Relaxed structures from a DFT study of a Ga dangling bond (backed by two As and one O) near the interface of Al2O3 on cation-terminated In0.5Ga0.5As(001)

They can include metastable forms and reference structures, such as a clean host or a free molecule. Learned potentials proposed many of the starting structures, and made any amorphous part.

A reaction's end (Al58As48Ga28H2In28O98, charge -1, net moment 1 μB), relaxed in r2SCAN:
262
Lattice="11.849 0 0 0 11.7451 0 0.4268 0.5867 31.418" pbc="T T T"
In 0.457 0.147 0.03
Ga 9.084 3.149 0.132
In 6.504 5.622 0.052
O 7.914 10.608 0.128
In 11.471 6.506 0.19
In 6.181 0.07 0.505
Ga 9.034 9.291 0.843
Ga 2.912 9.175 0.864
H 2.69 2.502 1.306
As 4.492 4.52 1.446
As 7.711 1.803 1.702
As 10.276 4.713 1.681
As 7.594 7.487 1.733
As 1.602 7.397 1.77
As 1.649 1.575 1.919
As 10.625 10.782 1.887
As 4.458 10.607 2.016
In 6.043 3.309 3.144
Ga 3.258 5.987 3.063
Ga 9.094 0.356 3.236
In 0.092 3.281 3.18
Ga 8.923 6.098 3.258
In 6.066 8.949 3.294
In 0.159 9.061 3.274
Ga 3.078 0.29 3.467
As 1.802 4.657 4.613
As 7.699 10.54 4.623
As 4.538 1.789 4.724
As 10.385 1.826 4.727
As 4.39 7.542 4.689
As 10.365 7.571 4.671
As 7.632 4.636 4.753
As 1.731 10.489 4.805
In 6.099 0.233 6.145
In 0.175 6.119 6.102
Ga 9.017 9.07 6.128
In 0.107 0.286 6.178
Ga 3.101 3.199 6.153
Ga 9.021 3.223 6.222
In 6.032 6.133 6.178
Ga 3.105 9.031 6.219
As 1.733 1.746 7.624
As 7.653 1.722 7.646
As 4.44 4.658 7.64
As 10.42 4.686 7.628
As 1.711 7.584 7.646
As 7.643 7.628 7.613
As 4.483 10.528 7.627
As 10.36 10.532 7.615
Ga 9.012 0.249 9.102
Ga 3.095 0.26 9.073
In 0.127 3.191 9.116
In 6.051 3.201 9.112
Ga 3.08 6.118 9.097
Ga 9.027 6.157 9.062
In 6.045 9.062 9.123
In 11.948 9.067 9.099
As 7.668 4.703 10.538
As 1.701 10.555 10.532
As 4.442 1.729 10.562
As 10.374 1.71 10.57
As 1.7 4.695 10.573
As 4.446 7.562 10.565
As 10.37 7.584 10.581
As 7.645 10.535 10.577
In 6.075 0.298 12.039
Ga 3.068 3.22 11.998
Ga 9.019 3.227 12.001
Ga 3.026 9.032 11.958
Ga 8.987 9.041 12.034
In 11.962 0.24 12.06
In 6.076 6.135 12.061
In 11.965 6.137 12.097
As 4.412 10.496 13.353
As 1.672 1.813 13.467
As 7.654 1.82 13.49
As 10.379 4.632 13.549
As 4.448 4.65 13.482
As 10.338 10.488 13.497
As 7.663 7.59 13.569
As 1.688 7.651 13.554
Ga 3.085 12.012 14.736
Ga 9.009 0.294 14.887
Ga 3.074 6.113 14.921
In 6.005 9.143 14.904
In 5.981 3.183 15.013
In 11.961 3.209 15.105
Ga 9.031 6.073 15.054
In 11.81 8.984 15.069
As 1.615 10.7 16.203
As 4.497 1.467 16.33
As 7.47 10.788 16.309
As 4.499 7.567 16.381
As 10.386 1.582 16.5
As 7.656 4.546 16.522
As 1.796 4.707 16.482
As 10.366 7.448 16.686
Ga 2.884 9.046 17.417
Ga 8.753 9.136 17.494
Ga 3.078 2.91 17.615
In 6.424 6.45 17.782
In 0.443 0.479 18.026
Ga 8.903 2.842 18
O 1.524 7.975 18.158
In 6.086 0.419 18.284
In 0.441 6.163 18.261
O 7.372 8.176 18.386
O 1.631 2.129 18.589
O 7.881 1.528 18.933
O 4.345 3.329 18.948
H 9.685 3.74 19.001
O 2.778 10.024 19.096
O 8.735 10.178 19.141
O 3.413 6.035 19.513
O 4.317 0.702 19.617
Al 1.334 8.95 19.592
O 5.697 10.225 19.695
O 0.772 4.648 19.78
Al 4.609 4.84 19.776
O 6.102 5.83 19.79
Al 7.204 9.308 19.75
O 11.485 9.34 19.83
O 11.67 11.767 19.965
Al 1.175 2.973 20.066
Al 10.194 10.657 20.122
Al 4.025 10.783 20.137
O 11.834 7 20.517
Al 4.381 2.248 20.571
Al 8.034 1.488 20.743
O 11.488 2.514 20.807
O 6.288 2.205 20.901
Al 3.136 6.832 20.987
O 2.291 8.332 20.956
O 9.595 0.512 21.123
O 2.62 2.942 21.094
O 7.223 8.221 21.191
Al 0.506 5.54 21.252
Al 6.228 6.724 21.35
Al 11.016 8.366 21.349
O 4.781 4.039 21.375
O 9.612 9.588 21.447
O 8.584 3.115 21.497
Al 11.441 0.86 21.625
O 3.204 10.635 21.811
Al 10.318 3.302 21.919
Al 6.723 3.697 21.9
O 7.361 11.931 21.917
O 2.173 5.686 22.008
O 4.585 6.954 21.992
O 4.319 1.223 22.188
O 10.991 4.923 22.22
O 1.266 0.934 22.389
Al 3.107 4.091 22.43
O 6.957 5.447 22.35
O 9.896 7.41 22.471
Al 8.499 8.574 22.497
O 0.354 9.082 22.525
Al 2.172 9.267 22.466
Al 6.003 1.099 22.601
Al 8.994 11.489 22.794
Al 2.892 12.123 22.823
O 10.875 11.473 23.058
O 11.028 2.331 23.231
O 6.54 2.708 23.356
Al 10.308 6.039 23.466
O 1.623 3.762 23.594
O 2.89 8.118 23.64
O 4.177 4.768 23.702
O 8.543 9.975 23.679
Al 1.054 2.078 23.778
Al 3.817 6.578 23.774
O 7.587 7.697 23.828
Al 11.823 10.247 23.822
O 8.839 1.17 23.941
Al 7.332 5.985 24.021
O 1.803 10.355 24.079
O 8.984 5.181 24.225
O 6.171 0.473 24.387
O 2.81 1.31 24.366
O 11.774 6.376 24.422
Al 7.34 1.783 24.598
Al 1.198 5.117 24.708
O 5.243 6.808 24.778
Al 10.325 1.662 24.861
Al 8.157 8.948 25.096
Al 2.406 9.001 25.099
O 12.105 1.47 25.226
O 6.819 4.814 25.242
O 11.029 9.56 25.231
Al 5.051 4.739 25.258
O 2.638 5.95 25.258
O 6.333 9.561 25.4
O 9.467 7.576 25.541
O 10.229 3.341 25.735
Al 8.543 4.144 25.699
Al 11.409 7.781 25.692
Al 3.697 1.51 25.887
Al 5.38 8.174 25.914
Al 6.066 11.245 25.873
O 4.612 3.087 26.002
O 7.824 2.528 26.07
O 1.253 8.317 26.214
O 3.721 8.797 26.23
O 9.757 0.498 26.26
O 1.051 4.301 26.289
O 4.572 11.861 26.567
O 8.58 9.716 26.684
Al 10.282 10.507 26.686
Al 0.751 1.05 26.828
O 4.533 5.392 26.945
Al 11.41 3.642 27.023
Al 2.62 5.137 26.985
O 11.153 6.585 27.027
Al 9.389 6.66 27.044
O 12.128 11.171 27.036
O 2.392 1.553 27.134
O 6.562 7.489 27.091
O 8.746 5.042 27.239
O 6.936 12.08 27.224
Al 8.466 1.274 27.354
Al 2.587 8.124 27.602
O 11.559 2.066 27.849
Al 4.872 3.701 27.76
O 1.91 6.452 28.005
Al 7.624 8.847 28.03
Al 5.614 6.355 28.165
O 10.801 9.491 28.202
O 3.094 3.887 28.277
O 8.858 7.482 28.442
O 4.159 7.603 28.407
O 6.05 9.739 28.429
Al 5.409 12.148 28.385
O 4.885 2.146 28.545
O 8.852 2.662 28.522
O 6.306 4.624 28.471
Al 12.073 6.177 28.454
O 11.616 4.479 28.586
Al 12.201 10.438 28.61
Al 8.06 4.227 28.721
O 1.946 9.54 28.699
Al 3.051 1.975 28.778
O 9.228 12.047 28.81
Al 10.519 1.455 29.2
O 3.675 11.938 29.152
Al 5.199 8.596 29.434
Al 9.983 8.49 29.454
O 8.419 9.506 29.519
O 11.374 7.209 29.622
O 11.769 11.825 29.681
O 6.199 7.152 29.756
Al 3.011 10.492 29.772
Al 8.068 11.165 29.794
O 6.512 12.044 29.859
O 1.741 2.277 29.977
Al 0.54 3.602 29.962
Ga 3.051 5.401 30.318
O 8.361 4.75 30.428
O 10.882 2.694 30.564
O 4.183 9.418 30.578
O 1.196 5.066 30.689
O 10.497 8.837 31.156
O 2.139 10.807 31.26

A reaction's end (Al58As48Ga28H2In28O98, charge -1, net moment 1 μB), relaxed in r2SCAN:
262
Lattice="11.849 0 0 0 11.7451 0 0.4268 0.5867 31.418" pbc="T T T"
In 0.442 0.14 0.014
Ga 9.084 3.149 0.129
In 6.465 5.586 0.054
O 7.896 10.595 0.121
In 11.465 6.535 0.19
In 6.19 0.084 0.495
Ga 8.984 9.253 0.847
Ga 2.913 9.182 0.865
As 4.455 4.48 1.457
As 7.719 1.811 1.705
As 10.263 4.742 1.669
As 7.551 7.462 1.737
As 1.605 7.408 1.775
As 10.581 10.74 1.86
As 1.528 1.486 2.043
As 4.48 10.608 2.005
H 0.543 0.647 2.84
In 6.055 3.325 3.145
Ga 3.271 5.994 3.059
Ga 9.112 0.366 3.233
In 0.096 3.388 3.193
Ga 8.921 6.119 3.262
In 6.075 8.962 3.308
In 0.173 9.087 3.276
Ga 3.17 0.302 3.486
As 1.826 4.695 4.645
As 7.713 10.554 4.632
As 10.395 1.863 4.72
As 4.394 7.549 4.694
As 10.375 7.589 4.673
As 4.581 1.813 4.758
As 7.641 4.648 4.76
As 1.768 10.503 4.809
In 0.173 6.137 6.119
Ga 9.026 9.081 6.135
In 6.118 0.231 6.17
In 0.122 0.307 6.158
Ga 3.111 3.208 6.169
Ga 9.019 3.223 6.228
In 6.038 6.145 6.181
Ga 3.106 9.027 6.229
As 1.74 1.752 7.631
As 10.419 4.692 7.634
As 7.652 7.637 7.619
As 4.487 10.529 7.637
As 10.376 10.552 7.611
As 7.662 1.729 7.668
As 4.451 4.67 7.653
As 1.715 7.591 7.667
Ga 3.101 0.264 9.078
Ga 9.028 0.258 9.111
In 0.133 3.2 9.116
In 6.057 3.21 9.125
Ga 3.087 6.125 9.109
Ga 9.03 6.163 9.068
In 6.054 9.068 9.128
In 11.953 9.084 9.105
As 1.708 10.564 10.544
As 4.446 1.734 10.569
As 10.388 1.721 10.582
As 1.705 4.699 10.58
As 7.674 4.711 10.551
As 4.456 7.57 10.576
As 10.375 7.593 10.582
As 7.655 10.541 10.58
In 6.082 0.302 12.039
Ga 3.072 3.224 12.003
Ga 9.023 3.231 12.008
Ga 3.031 9.036 11.964
Ga 8.993 9.046 12.037
In 11.968 0.246 12.071
In 6.08 6.138 12.072
In 11.97 6.145 12.096
As 4.419 10.5 13.356
As 1.68 1.818 13.477
As 7.659 1.822 13.495
As 4.449 4.653 13.49
As 10.342 10.491 13.504
As 10.385 4.639 13.552
As 7.67 7.593 13.575
As 1.693 7.654 13.559
Ga 3.09 12.013 14.74
Ga 9.012 0.296 14.89
Ga 3.074 6.116 14.926
In 6.007 9.143 14.905
In 5.987 3.186 15.014
In 11.963 3.213 15.109
Ga 9.034 6.072 15.059
In 11.816 8.986 15.07
As 1.618 10.703 16.205
As 4.502 1.471 16.331
As 7.473 10.786 16.309
As 4.502 7.568 16.383
As 10.386 1.585 16.503
As 7.659 4.546 16.526
As 1.795 4.713 16.489
As 10.373 7.45 16.687
Ga 2.889 9.047 17.413
Ga 8.756 9.133 17.495
Ga 3.077 2.911 17.615
In 6.426 6.45 17.782
In 0.44 0.48 18.026
Ga 8.9 2.841 18.002
O 1.525 7.981 18.156
In 6.086 0.415 18.279
In 0.445 6.171 18.269
O 7.376 8.175 18.387
O 1.632 2.127 18.588
O 7.874 1.523 18.93
O 4.344 3.33 18.946
H 9.681 3.736 19.009
O 2.786 10.026 19.094
O 8.738 10.178 19.138
O 3.406 6.034 19.511
O 4.322 0.702 19.613
Al 1.339 8.962 19.587
Al 7.209 9.308 19.75
O 5.703 10.23 19.689
O 0.767 4.644 19.776
Al 4.605 4.841 19.775
O 6.097 5.831 19.789
O 11.489 9.339 19.828
O 11.672 11.765 19.967
Al 1.173 2.971 20.063
Al 10.196 10.655 20.122
Al 4.03 10.785 20.137
O 11.823 6.99 20.506
Al 4.381 2.249 20.569
Al 8.031 1.486 20.741
O 11.485 2.513 20.803
O 6.286 2.204 20.899
Al 3.13 6.83 20.985
O 2.286 8.33 20.951
O 9.592 0.509 21.12
O 2.618 2.94 21.091
Al 0.499 5.535 21.25
O 7.219 8.22 21.19
Al 6.225 6.723 21.349
Al 11.016 8.361 21.343
O 4.778 4.037 21.373
O 9.611 9.581 21.44
O 8.581 3.112 21.494
Al 11.439 0.86 21.628
O 3.206 10.631 21.808
Al 10.315 3.3 21.916
Al 6.721 3.696 21.899
O 7.358 11.929 21.914
O 2.166 5.684 22.004
O 4.58 6.952 21.989
O 4.317 1.22 22.184
O 10.987 4.919 22.22
O 6.952 5.446 22.349
O 1.266 0.931 22.386
Al 3.103 4.09 22.427
O 9.896 7.406 22.467
Al 8.499 8.57 22.493
O 0.352 9.075 22.522
Al 2.17 9.264 22.463
Al 6 1.097 22.599
Al 8.991 11.488 22.792
Al 2.89 12.119 22.821
O 10.872 11.467 23.053
O 11.026 2.323 23.224
O 6.537 2.706 23.355
Al 10.303 6.037 23.467
O 1.621 3.759 23.59
O 2.888 8.115 23.636
O 4.175 4.765 23.699
O 8.542 9.972 23.674
Al 1.055 2.075 23.776
Al 3.815 6.575 23.774
O 7.587 7.694 23.824
Al 11.82 10.241 23.818
O 8.837 1.168 23.937
Al 7.323 5.983 24.022
O 1.801 10.351 24.073
O 8.977 5.177 24.222
O 6.168 0.469 24.382
O 2.808 1.307 24.364
O 11.772 6.371 24.419
Al 7.337 1.779 24.596
Al 1.197 5.114 24.706
O 5.247 6.805 24.772
Al 10.324 1.66 24.859
Al 8.155 8.944 25.092
Al 2.404 8.998 25.095
O 12.103 1.468 25.221
O 6.815 4.808 25.24
O 11.025 9.553 25.225
Al 5.047 4.73 25.256
O 2.638 5.947 25.254
O 6.331 9.556 25.394
O 9.467 7.568 25.536
O 10.229 3.34 25.728
Al 8.541 4.139 25.695
Al 11.408 7.775 25.691
Al 3.693 1.506 25.886
Al 5.379 8.17 25.912
Al 6.061 11.24 25.867
O 4.609 3.081 25.999
O 7.823 2.524 26.067
O 1.251 8.315 26.211
O 3.72 8.793 26.225
O 9.755 0.493 26.254
O 1.05 4.297 26.285
O 4.567 11.856 26.561
O 8.577 9.711 26.678
Al 10.279 10.502 26.68
Al 0.748 1.047 26.825
O 4.531 5.388 26.942
Al 11.408 3.642 27.02
Al 2.618 5.132 26.985
O 11.154 6.579 27.026
Al 9.39 6.653 27.041
O 12.127 11.165 27.022
O 2.388 1.549 27.132
O 6.56 7.484 27.088
O 8.746 5.036 27.235
O 6.932 12.075 27.216
Al 8.463 1.266 27.349
Al 2.586 8.12 27.6
O 11.556 2.064 27.843
Al 4.868 3.697 27.758
O 1.91 6.45 27.999
Al 7.622 8.841 28.025
Al 5.611 6.351 28.164
O 10.799 9.488 28.194
O 3.092 3.881 28.273
O 8.857 7.476 28.436
O 4.158 7.601 28.404
O 6.049 9.734 28.427
Al 5.405 12.144 28.38
O 4.882 2.142 28.539
O 8.858 2.656 28.515
O 6.305 4.619 28.466
Al 12.076 6.174 28.457
O 11.618 4.476 28.585
Al 12.2 10.434 28.598
Al 8.06 4.22 28.717
O 1.945 9.537 28.694
Al 3.048 1.972 28.777
O 9.222 12.042 28.805
O 3.672 11.934 29.146
Al 10.509 1.459 29.191
Al 9.979 8.486 29.447
Al 5.197 8.592 29.434
O 8.416 9.502 29.51
O 11.385 7.22 29.616
O 11.765 11.823 29.662
O 6.194 7.144 29.755
Al 3.01 10.49 29.769
Al 8.061 11.159 29.787
O 6.51 12.047 29.85
O 1.742 2.274 29.983
Al 0.541 3.6 29.965
Ga 3.046 5.401 30.344
O 8.357 4.739 30.422
O 10.88 2.692 30.56
O 4.181 9.416 30.577
O 1.191 5.068 30.687
O 10.47 8.822 31.155
O 2.14 10.81 31.257
